When sodium scandium titanium oxide (NaScTi2O6) [Pmc21] is calculated with HSE, the calculated least direct gap is 4.52 eV.